Calculated properties

According to binary-encounter-Bethe (BEB) theory on Hartree-Fock orbitals with an ωB97M-V threshold, gaseous SnCl(OEt) (name: chloro(ethoxo)tin) (remark: not checked against measurements) has an electron-impact ionization rate coefficient (Maxwellian electrons, kT = 2 eV) of 3.1e-16 m³/s, an electron-impact ionization rate coefficient (Maxwellian electrons, kT = 3 eV) of 2.7e-15 m³/s, an electron-impact ionization rate coefficient (Maxwellian electrons, kT = 5 eV) of 1.8e-14 m³/s and an electron-impact ionization rate coefficient (Maxwellian electrons, kT = 10 eV) of 9.5e-14 m³/s. According to binary-encounter-Bethe (BEB) theory on Hartree-Fock orbitals with an ωB97M-V threshold, gaseous MoCpCl2 (name: dichloro(cyclopentadienyl)molybdenum) (remark: not checked against measurements; Hartree-Fock's electronic state may differ from DFT's) has an electron-impact ionization rate coefficient (Maxwellian electrons, kT = 2 eV) of 6.3e-16 m³/s, an electron-impact ionization rate coefficient (Maxwellian electrons, kT = 3 eV) of 4.7e-15 m³/s, an electron-impact ionization rate coefficient (Maxwellian electrons, kT = 5 eV) of 2.9e-14 m³/s and an electron-impact ionization rate coefficient (Maxwellian electrons, kT = 10 eV) of 1.5e-13 m³/s. At the binary-encounter-Bethe (BEB) theory on Hartree-Fock orbitals with an ωB97M-V threshold level, gaseous TaMe3 (name: trimethyltantalum) (remark: not checked against measurements; Hartree-Fock's electronic state may differ from DFT's; a ground state's spin is unsure; spin-contaminated) shows an electron-impact ionization rate coefficient (Maxwellian electrons, kT = 2 eV) of 1.6e-15 m³/s, an electron-impact ionization rate coefficient (Maxwellian electrons, kT = 3 eV) of 7.3e-15 m³/s, an electron-impact ionization rate coefficient (Maxwellian electrons, kT = 5 eV) of 3.2e-14 m³/s and an electron-impact ionization rate coefficient (Maxwellian electrons, kT = 10 eV) of 1.3e-13 m³/s. At the binary-encounter-Bethe (BEB) theory on Hartree-Fock orbitals with an ωB97M-V threshold level, gaseous AsOF (name: fluorooxoarsenic) (remark: not checked against measurements) shows an electron-impact ionization rate coefficient (Maxwellian electrons, kT = 2 eV) of 4.9e-17 m³/s, an electron-impact ionization rate coefficient (Maxwellian electrons, kT = 3 eV) of 5.4e-16 m³/s, an electron-impact ionization rate coefficient (Maxwellian electrons, kT = 5 eV) of 4.5e-15 m³/s and an electron-impact ionization rate coefficient (Maxwellian electrons, kT = 10 eV) of 2.8e-14 m³/s. At the binary-encounter-Bethe (BEB) theory on Hartree-Fock orbitals with an ωB97M-V threshold level, gaseous Mo(CO)3(PF3) (name: tricarbonyl(trifluorophosphine)molybdenum) (remark: not checked against measurements; Hartree-Fock's electronic state may differ from DFT's) shows an electron-impact ionization rate coefficient (Maxwellian electrons, kT = 2 eV) of 7.6e-16 m³/s, an electron-impact ionization rate coefficient (Maxwellian electrons, kT = 3 eV) of 4.4e-15 m³/s, an electron-impact ionization rate coefficient (Maxwellian electrons, kT = 5 eV) of 2.3e-14 m³/s and an electron-impact ionization rate coefficient (Maxwellian electrons, kT = 10 eV) of 1.1e-13 m³/s. According to binary-encounter-Bethe (BEB) theory on Hartree-Fock orbitals with an ωB97M-V threshold, gaseous CuCp(NCMe) (name: (acetonitrile)(cyclopentadienyl)copper) (remark: not checked against measurements; Hartree-Fock's electronic state may differ from DFT's) has an electron-impact ionization rate coefficient (Maxwellian electrons, kT = 2 eV) of 1.8e-15 m³/s, an electron-impact ionization rate coefficient (Maxwellian electrons, kT = 3 eV) of 8.1e-15 m³/s, an electron-impact ionization rate coefficient (Maxwellian electrons, kT = 5 eV) of 3.5e-14 m³/s and an electron-impact ionization rate coefficient (Maxwellian electrons, kT = 10 eV) of 1.5e-13 m³/s. At the binary-encounter-Bethe (BEB) theory on Hartree-Fock orbitals with an ωB97M-V threshold level, gaseous Rh(dmae) (name: (2-dimethylaminoethoxo)rhodium) (remark: not checked against measurements; Hartree-Fock's electronic state may differ from DFT's; a ground state's spin is unsure; spin-contaminated) shows an electron-impact ionization rate coefficient (Maxwellian electrons, kT = 2 eV) of 9.9e-16 m³/s, an electron-impact ionization rate coefficient (Maxwellian electrons, kT = 3 eV) of 5.8e-15 m³/s, an electron-impact ionization rate coefficient (Maxwellian electrons, kT = 5 eV) of 3.1e-14 m³/s and an electron-impact ionization rate coefficient (Maxwellian electrons, kT = 10 eV) of 1.5e-13 m³/s. According to binary-encounter-Bethe (BEB) theory on Hartree-Fock orbitals with an ωB97M-V threshold, gaseous NEt (name: ethylnitrene) (remark: not checked against measurements) has an electron-impact ionization rate coefficient (Maxwellian electrons, kT = 2 eV) of 9.6e-17 m³/s, an electron-impact ionization rate coefficient (Maxwellian electrons, kT = 3 eV) of 9.2e-16 m³/s, an electron-impact ionization rate coefficient (Maxwellian electrons, kT = 5 eV) of 7e-15 m³/s and an electron-impact ionization rate coefficient (Maxwellian electrons, kT = 10 eV) of 4.2e-14 m³/s. According to binary-encounter-Bethe (BEB) theory on Hartree-Fock orbitals with an ωB97M-V threshold, gaseous TaF5(SMe2) (name: (dimethyl sulfide)pentafluorotantalum) (remark: not checked against measurements; Hartree-Fock's electronic state may differ from DFT's) has an electron-impact ionization rate coefficient (Maxwellian electrons, kT = 2 eV) of 1.2e-16 m³/s, an electron-impact ionization rate coefficient (Maxwellian electrons, kT = 3 eV) of 1.2e-15 m³/s, an electron-impact ionization rate coefficient (Maxwellian electrons, kT = 5 eV) of 1.1e-14 m³/s and an electron-impact ionization rate coefficient (Maxwellian electrons, kT = 10 eV) of 7.4e-14 m³/s. At the binary-encounter-Bethe (BEB) theory on Hartree-Fock orbitals with an ωB97M-V threshold level, gaseous [LiCl]2 (name: lithium chloride dimer) (remark: not checked against measurements) shows an electron-impact ionization rate coefficient (Maxwellian electrons, kT = 2 eV) of 2.8e-16 m³/s, an electron-impact ionization rate coefficient (Maxwellian electrons, kT = 3 eV) of 2.5e-15 m³/s, an electron-impact ionization rate coefficient (Maxwellian electrons, kT = 5 eV) of 1.7e-14 m³/s and an electron-impact ionization rate coefficient (Maxwellian electrons, kT = 10 eV) of 8e-14 m³/s. At the binary-encounter-Bethe (BEB) theory on Hartree-Fock orbitals with an ωB97M-V threshold level, gaseous TaCl(NH2) (name: amidochlorotantalum) (remark: not checked against measurements; Hartree-Fock's electronic state may differ from DFT's; a ground state's spin is unsure; spin-contaminated) shows an electron-impact ionization rate coefficient (Maxwellian electrons, kT = 2 eV) of 7.8e-16 m³/s, an electron-impact ionization rate coefficient (Maxwellian electrons, kT = 3 eV) of 4.5e-15 m³/s, an electron-impact ionization rate coefficient (Maxwellian electrons, kT = 5 eV) of 2.2e-14 m³/s and an electron-impact ionization rate coefficient (Maxwellian electrons, kT = 10 eV) of 9.3e-14 m³/s. At the binary-encounter-Bethe (BEB) theory on Hartree-Fock orbitals with an ωB97M-V threshold level, gaseous WCl5(NHMe) (name: pentachloro(methylamido)tungsten) (remark: not checked against measurements; Hartree-Fock's electronic state may differ from DFT's) shows an electron-impact ionization rate coefficient (Maxwellian electrons, kT = 2 eV) of 3.6e-16 m³/s, an electron-impact ionization rate coefficient (Maxwellian electrons, kT = 3 eV) of 3.6e-15 m³/s, an electron-impact ionization rate coefficient (Maxwellian electrons, kT = 5 eV) of 2.7e-14 m³/s and an electron-impact ionization rate coefficient (Maxwellian electrons, kT = 10 eV) of 1.5e-13 m³/s.